## aluminium chloride (010) (space group C2/m, #12), outermost layer half a layer of Cl, subsurface Al, from the bulk band edges
r²SCAN+rVV10 results
E_vac − E_CBM: 3.37 eV

## rock-salt magnesium sulfide (210) (space group Fm-3m, #225), outermost layer half a layer of MgS, subsurface MgS, from the bulk band edges
hybrid DFT (HSE06) results
E_vac − E_CBM: 2.26 eV

## ErZnAsO (102) (space group P4/nmm, #129), outermost layer ZnO, subsurface As, from the bulk band edges
hybrid DFT (HSE06) results
remark: 4f levels left out
E_vac − E_CBM: 2.68 eV

## KNbS2 (space group P63/mmc), (0001) surface, ending in half a plane of K over S, from the bulk band edges
hybrid DFT (HSE06) results
E_vac − E_CBM: 0.65 eV

## lithium tantalate (010) (space group Pnma, #62), outermost layer half a layer of Li, subsurface O, from the bulk band edges
hybrid DFT (HSE06) results
E_vac − E_CBM: 2.11 eV

## C6H8CdI2N4 (201) (space group C2/c, #15), outermost layer H, subsurface H (out of NH), C, C, half a layer of I, C, N (out of NH), H and N, from the bulk band edges
r²SCAN+rVV10 results
E_vac − E_CBM: 1.80 eV

## Ga2SiTe (101) (space group I-42d, #122), outermost layer half a layer of Ga, subsurface Te, from the bulk band edges
r²SCAN+rVV10 results
E_vac − E_CBM: 3.71 eV

## SrCa2SnTe4 (space group P2/m), (001) surface, ending in half a plane of SrSn over 2 Te, from the bulk band edges
r²SCAN+rVV10 results
E_vac − E_CBM: 1.34 eV

## Ba3SrS4 (001) (space group P4/mmm, #123), outermost layer BaS, subsurface SrS, from the bulk band edges
r²SCAN+rVV10 results
E_vac − E_CBM: 1.88 eV

## C18H20Cu2I2N2O4S2 (01-2) (space group P-1, #2), outermost layer H, subsurface H, O, C, H, H, HI, CH, H, C2OH and CNS, from the bulk band edges
hybrid DFT (HSE06) results
E_vac − E_CBM: 4.13 eV

## half-Heusler TiRhSb (111), outermost layer Ti, subsurface Rh, from the bulk band edges
hybrid DFT (HSE06) results
E_vac − E_CBM: 2.73 eV

## Ba2Mn2OSe2F2 (103) (space group I4/mmm, #139), outermost layer Se, subsurface F, from the bulk band edges
hybrid DFT (HSE06) results
E_vac − E_CBM: 1.83 eV

## SrCrF4 (100) (space group I4/mcm, #140), outermost layer 2 F, subsurface SrCr, from the bulk band edges
r²SCAN+U results
E_vac − E_CBM: 2.28 eV

## Cs2In2(Te4O10)(TeO3)2 (010) (space group P-1, #2), outermost layer Te, subsurface O, from the bulk band edges
DFT (r2SCAN) results
E_vac − E_CBM: 2.31 eV

## Ca3Cu2Zn2As4 (01-13) (space group P-3m1, #164), outermost layer Zn, subsurface As, from the bulk band edges
DFT (r2SCAN) results
E_vac − E_CBM: 3.12 eV

## CuMnCrO4 (001) (space group Imma, #74), outermost layer Mn2O4, subsurface Cu, from the bulk band edges
DFT (r2SCAN) results
E_vac − E_CBM: 5.12 eV